At the PBEsol level, the (11-20) surface of Ta2WMoP4 [P-6m2] (8.1 Å film) shows a work function of 4.43 eV.